First-principles data

LaBiS3 [P3m1], (11-20) surface plane, 9.2 Å slab by DFT-PBE -> specific surface energy 0.23 J/m²
NbW2S6, Bi dopant on a S site (next to 1 Nb and 2 W) in a sheet, 1 of 30 replaced by DFT-PBEsol (remark: doubtful) -> work function φ 5.73 eV
Bi2SbAsSeTe5 [Pm] by PBEsol+D3(BJ) -> calculated E_g 0.00 eV
Nb2Cr2CN [P4mm], (110) surface plane, 6.4 Å slab by DFT-PBEsol -> D(E) averaged from about 0.2 eV below to about 0.2 eV above E_F 0.652 states/eV per atom
Mg3LiAu2 [P-3m1] by DFT-PBE -> D(E) averaged from about 0.4 eV below to about 0.4 eV above E_F 0.282 states/eV per atom
Sr5Si2Se [P4/mmm], neutral antisite Se on the Si sublattice, 32 atoms per supercell, pure elements as reference by PET-MAD-S 1.6 (machine-learned potential) -> formation energy -4.12 eV
NaNCO [R3m], (11-20) surface, 6.9 Å film by LAK (remark: doubtful: it includes the strain energy of another functional's geometry) -> specific surface energy 0.32 J/m²
HfZr2TiSO7 [C2] by DFT-PBEsol -> ρ_calc 5.245 g cm⁻³, average nearest-neighbour interatomic distance 2.033 Å, lattice constant a 5.832 Å, b lattice parameter 10.34 Å, c 5.840 Å, conventional unit-cell parameter β 96.38 °
SnSi2Ge3 [I-4m2] by DFT-PBEsol -> lattice constant a 4.050 Å, c 17.25 Å
Al2SeS [P6_3mc] by PET-OMAD-S+D3(BJ) (machine-learned potential) -> bulk modulus B_0 38 GPa
seifertite (silica) by DFT (r2SCAN) (remark: doubtful: it includes the strain energy of another functional's geometry) -> heat of formation -2.86 eV atom⁻¹; vs experiment: SiO2 (alpha quartz, P3121): formation enthalpy = -910.94 kJ/mol
Ba2CoCuO6 [P-3m1] by DFT-PBEsol -> ρ_calc 6.206 g cm⁻³, average nearest-neighbour interatomic distance 2.062 Å, lattice constant a 5.620 Å, c 4.824 Å, average nearest-neighbor distance around Co (CN = 6) 1.867 Å, average nearest-neighbor distance around Cu (CN = 6) 1.928 Å
Ta3CN2 [Amm2] by DFT-PBEsol -> V/N 11.4 Å³/atom
Cu3Au-type VPt3, W dopant on a vanadium site, 1 of 8 replaced by DFT-PBE -> ΔE_sub 1.16 eV
Cu2InAlO4 [C2/m], (010) surface, 7.7 Å film by DFT-PBE -> ionization potential (IP) 4.64 eV
MoSTe [Cm], sheet, 1 layer by PBE+D2 -> calculated E_g 1.22 eV
gallium antimonide-I, (110) surface plane, 6.5 Å slab by DFT-PBEsol -> average nearest-neighbour interatomic distance 2.645 Å, slab thickness between the outermost nuclei 4.849 Å, shortest interatomic distance 2.637 Å
Ni3In2Sb2 [Cm], (010) surface plane, 4.1 Å slab by DFT (LDA) -> work function φ 4.49 eV
cobalt aluminide [R-3m], (10-10) surface plane, 6.2 Å slab by rev-vdW-DF2 -> work function φ 4.48 eV
GeSi4 [C2/m], (100) surface plane, film thickness: 5.6 Å, termination: H by DFT-PBE -> surface energy referenced to the bulk and molecular H2 0.251 J/m²
PbZrS2F2 [P4mm], sheet, 2 layers by PBE+D3(BJ) -> average nearest-neighbour interatomic distance 2.427 Å, separation of the outermost nuclei along the surface normal 12.70 Å, average layer-to-layer distance 7.849 Å
Li8SiGeO8 [Amm2] by DFT (LDA) -> V/N 9.0 Å³/atom
rutile MoO2 [P42/mnm], (001) surface, 6.7 Å film by DFT (r2SCAN) -> work function φ 3.84 eV; vs experiment: MoO2 (P21/c): work function = 5.9 eV (photoemission spectroscopy)
Sn2SiGe3 [P3m1], In substituting for Sn (next to 3 Ge and 1 Si), 1 in 8 by DFT (LDA) -> D(E) averaged from about 0.4 eV below to about 0.4 eV above E_F 0.138 states/eV per atom
Zn5S3Te2 [C2] by DFT-PBEsol -> heat of formation -0.62 eV atom⁻¹
Fe2PCl [P4mm] by DFT (LDA) -> net magnetization 1.05 μB/atom
beta-tin silicon, Ga substitutional, 1 of 32 replaced by DFT-PBE -> ΔE_sub 0.19 eV
Ti2Pt2GeSi [R3m], (11-20) surface plane, 6.2 Å slab by DFT (LDA) (remark: doubtful: it includes the strain energy of another functional's geometry) -> specific surface energy 2.46 J/m²
B1 aluminum nitride, (110) surface plane, 4.3 Å slab by PBE+D3(BJ) -> specific surface energy 4.08 J/m²
Ti3CN2 [Immm], (001) surface, 4.5 Å film by WC (remark: doubtful: it includes the strain energy of another functional's geometry) -> specific surface energy 3.21 J/m²
PbSnTe3 [R3m], (11-20) surface, 8.7 Å film by optB88-vdW -> ionization potential (IP) 4.54 eV
Y2CO [R-3m] by DFT-PBEsol (remark: doubtful) -> D(E) averaged from about 0.2 eV below to about 0.2 eV above E_F 0.128 states/eV per atom